Calculated properties

crystal & space group & case & measured & functional & remark & result \\
\hline
Cu2Pt3Ni3Fe4 & I4/mmm & - & - & SevenNet-0 (machine-learned potential) & doubtful: it relaxed to a cell whose proportions differ from the given one's by over 8% & Voigt–Reuss–Hill shear modulus 34.90 GPa; Hill Young's modulus E_H 96.27 GPa; maximum zone-centre phonon frequency ω_max of the modelled cell 238.8 1/cm; Fe2Ni3Cu–Fe2Pt3Cu mixing energy (P4/mmm endmembers as reference) 18.35 meV atom⁻¹; ν_H 0.379; longitudinal sound velocity v_l (polycrystalline) 3.852 km s⁻¹ \\
CdCaBaPAs & Cmc21 & (100) surface, thickness t = 8.7 Å & - & DFT-HSE06 & - & ionization potential 3.98 eV \\
Fe2CoGe & F-43m & - & - & PBEsol+DMFT & - & max. long-lived d moment (PM state) 2.457 μ_B; max. d-shell μ_inst 2.682 μ_B \\
Cr3Ti4N7 & I4mm & Pb_Ti defect (site 2 of 4), with 12.5% lead & - & DFT-r2SCAN & not the ground state & density of states within about 0.4 eV of the Fermi energy 0.299 states/eV per atom; spin polarization ratio near the Fermi energy 7.90 %; total magnetization of the cell 16.46 μ_B; maximum local spin moment 2.789 μ_B \\
S & P3221 & - & S (orthorhombic, Fddd): band gap = 2.6 eV & evGW0@r2SCAN & - & calculated VBM–CBM gap 3.65 eV \\
La3Fe2N3P2 & I4/mmm & - & - & PET-OMat-S (machine-learned potential) & - & Voigt–Reuss–Hill shear modulus 83.52 GPa; Hill Young's modulus E_H 210.6 GPa; elastic stiffness coefficient c11 240.2 GPa; elastic stiffness coefficient c12 96.28 GPa; elastic stiffness coefficient c13 90.64 GPa; elastic stiffness coefficient c33 286.6 GPa \\
ordered MgZr0.5Ti0.5Ni2Bi2 & I-4 & - & - & PET-OMat-S (machine-learned potential) & - & Voigt–Reuss–Hill shear modulus 48.48 GPa; Hill Young's modulus E_H 123.5 GPa; maximum zone-centre phonon frequency ω_max of the modelled cell 233.6 1/cm; MgZrNi2Bi2–MgTiNi2Bi2 mixing energy (I-42d endmembers as reference) 3.048 meV atom⁻¹; ν_H 0.274; longitudinal sound velocity v_l (polycrystalline) 4.220 km s⁻¹ \\
Cu3Au13 & Amm2 & neutral Cu_Au defect (site 1 of 7), 32 atoms per supercell & - & DFT-HSE06 & - & density of states within about 0.4 eV of the Fermi energy 0.212 states/eV per atom \\
NiCoTa2Ti4 & P4/mmm & - & - & DFT-r2SCAN & - & volume 15.3 Å^3/atom \\
MgPt8 & I4/mmm & (110) surface, 11.7 Å film & - & rev-vdW-DF2 & - & density of states within about 0.2 eV of the Fermi energy 1.118 states/eV per atom \\
ordered Hf0.2Ti0.8Se1.6Te0.4 & P-3m1 & neutral H_i defect, 45 atoms per supercell & - & HSE06+D3(BJ) & - & density of states within about 0.4 eV of the Fermi energy 0.218 states/eV per atom \\
GaCdSbTe & R3m & (11-20) surface, thickness t = 6.6 Å & - & HSE12s & - & ionization potential 5.37 eV \\